DFT results

[r2SCAN with HSE06 band edges] wurtzite InN in P63mc, Sb on In's site (remark: a further charge may be stable; this method missed its lab check): highest stable defect charge state = 2 e, lower limit of the stable charge states = 0.00 e
[r2SCAN+rVV10] (001) slab in vacuum with 3 cation layers cleaved from bulk α-PbO2-type GeO2 (space group Pbcn), 4.3 x 5.3 x 4.8 Å reference cell for hkl, uncovered surfaces (remark: not checked against measurements; it may have no barrier to the lower form; only metastable): interlayer spacing between cation layers 1 and 2 (numbered from the surface, averaged over both faces) = 2.439 Å
[B2GP-PLYP-D3(BJ)//ωB97X-D3(BJ)] the gas-phase dissociative electron attachment e⁻ + Sn(OMe)4 → Sn(OMe)3⁻ + OCH3 (remark: not checked against measurements): 0 K thermochemical threshold energy = 0.03 eV
[r2SCAN+rVV10] hydroxylated α-cristobalite SiO2(101) with 4.9 single silanols per nm², reaction O-Ru(EtCp)* + H2 → O-RuH* + EtCpH (co-reactant's ligand exchange; following O-H* + Ru(EtCp)(dmpd) → O-Ru(EtCp)* + Hdmpd; the grafted Ru is bonded to one O and one OH of the surface; dmpd = 2,4-dimethylpentadienyl), 1.63 nm² supercell (remark: the reference surface relaxed to a lower form): zero-point energy correction to the adsorption energy before reaction = 0.16 eV, zero-point vibrational contribution to the energy of reaction, from isolated reactants to isolated products = 0.13 eV
[a collision-limit estimate on ωB97M-V//PBE0-D3(BJ)] gas-phase reaction NHBr2 → NHBr + Br (remark: not checked against measurements): upper bound on log10(k∞/s⁻¹) at 200 °C = -0.6, upper bound on log10(k∞/s⁻¹) at 300 °C = 2.3, upper bound on log10(k∞/s⁻¹) at 400 °C = 4.4
[RPBE//rev-vdW-DF2] scission of surface-bound CCHCHCC into surface-bound CHCC and CHC on Ru(10-15) (remark: not checked against measurements): Δ_rE for separately adsorbed species = -0.07 eV
[B2GP-PLYP-D3(BJ)//ωB97X-D3(BJ)] gaseous RuCpH, name: (cyclopentadienyl)hydridoruthenium (remark: not checked against measurements; a ground state's spin is unsure; spin-contaminated): electron affinity E(optimized neutral) − E(optimized anion) = 0.48 eV, negative-ion vertical detachment energy = 0.70 eV
[B3LYP-D4/C-PCM] third intermediate in the aqueous cleavage of the Si-O bond of SiF3-OB(OH)2 (a cluster model of borosilicate glass) by HF, 3 further explicit waters, etchant at 1 mol/L, associative path; at this point: adduct: internuclear distance of the scissile Si–O bond to the leaving group = 1.923 Å